{"compound": "Cu2Al2Te3Se", "space_group": "C2", "method": "AMSET without the carriers' screening of phonons (r²SCAN's bands fitted to HSE06's, with spin-orbit coupling)", "POP share of the total hole scattering rate at 600 K (pure crystal) [%]": 96, "AMSET p-type PF_best/PF_worst at 600 K and the optimal doping for the best axis": 1.2, "p-type PF_max (AMSET, best axis, 600 K) [μW/(cm K²)]": 22.0, "hole conductivity σp from AMSET (10¹⁹ holes/cm³, 600 K) [S/cm]": 53, "hole mobility at p = 10¹⁹ cm⁻³ and 600 K (AMSET) [cm² V⁻¹ s⁻¹]": 33}
{"compound": "S₆Sb₃Y", "space_group": "P2₁/m", "method": "r²SCAN+rVV10", "elastic shear modulus [GPa]": 20, "Young's modulus [GPa]": 51}
{"compound": "C15 Co₂Lu", "method": "r²SCAN+DMFT at 600 K with a fixed double counting", "remark": "with mostly assumed scattering", "electronic contribution to the thermal conductivity of the paramagnetic phase at 600 K (DMFT) [W/mK]": 19.8}
{"compound": "BiGa₂P", "space_group": "I4̄2d", "method": "Boltzmann equation in r²SCAN+rVV10", "off-diagonal share of the lattice thermal conductivity at 300 K from r2SCAN Boltzmann transport [%]": 0.62, "r2SCAN+rVV10 anisotropy ratio (max/min) of the lattice thermal conductivity at 300 K": 1.22, "minimum over directions of the lattice thermal conductivity (LTC) at 300 K using r²SCAN with a dispersion correction [W/mK]": 10.78, "mode-averaged phonon linewidth normalized by frequency at 300 K in r2SCAN with van der Waals corrections [%]": 0.5, "r2SCAN BTE lattice thermal conductivity at 300 K, averaged over x, y and z [W/mK]": 12.32}